{"compound": "In5Se6", "space_group": "C2/m, no. 12", "system": "Cl atom occupying a Se lattice site (site 2 of 2), 5.56% Cl-doped", "method": "r2SCAN+SOC", "density of states within about 0.4 eV of the Fermi energy [states/eV per atom]": 0.197}
{"compound": "K2Li2PbO4", "space_group": "C2/m, no. 12", "method": "DD-r2SCANH", "calculated widest DOS gap near the Fermi level EF [eV]": 4.233, "calculated occupied-unoccupied gap [eV]": 4.233}
{"compound": "Ba3Sr", "space_group": "P-6m2", "system": "Cs substituting for Ba (next to 12 Ba), 1 in 27", "method": "PET-MAD-S 1.6 (machine-learned potential)", "energy of substitution [eV]": 0.49}
{"compound": "Mg2Cd3S5", "space_group": "R-3m", "system": "Al substituting for Cd (site 2 of 2), 1 in 9", "method": "HSE06", "remark": "doubtful: it includes the strain energy of another functional's geometry", "energy of substitution [eV]": -0.01}
{"compound": "Y4SnTe4", "space_group": "C2/m", "method": "r2SCAN+SOC", "density of states within about 0.4 eV of the Fermi energy [states/eV per atom]": 0.110}
{"compound": "epsilon-CoSi", "system": "Ti atom occupying a Co lattice site, site fraction 1/16", "method": "r2SCAN", "energy of substitution [eV]": 1.58}
{"compound": "KLiCrO4(100) slab", "space_group": "I-4, no. 82", "system": "8.3 Å thick", "method": "r2SCAN+rVV10", "E_surf [J m⁻²]": 0.31}
{"compound": "Ti13Mo13Si2C24", "space_group": "P1, no. 1", "system": "dopants far apart", "method": "r2SCAN+SOC", "remark": "doubtful: the cells may differ in a second way, such as a distortion that only some of them made, so their differences needn't come from the stated change", "density of states within about 0.4 eV of the Fermi energy [states/eV per atom]": 0.112}
{"compound": "ZrIrIn5", "space_group": "P4/mmm, no. 123", "system": "Hf atom occupying a Zr lattice site, site fraction 1/4", "method": "HSE06", "energy of substitution [eV]": 0.69}
{"compound": "MgHg4Te5", "space_group": "R3m, no. 160", "system": "neutral vacant Te site (site 4 of 5), periodic cell with 40 atoms", "method": "r2SCAN", "remark": "doubtful: the result may have an error that comes from the set-up or the analysis", "avg. 1NN radial relaxation around the defect (+ outward, − inward) [Å]": -0.456}
{"compound": "CrVO4-type AlPO4", "system": "Ge atom occupying a P lattice site, site fraction 1/8", "method": "vdW-DF2", "remark": "doubtful: it includes the strain energy of another functional's geometry", "energy of substitution [eV]": 4.62}
{"compound": "TmNi2P2(100) slab", "space_group": "I4/mmm, no. 139", "system": "3.8 Å thick", "method": "vdW-DF-cx+U+SOC", "remark": "doubtful", "electron work function [eV]": 4.04}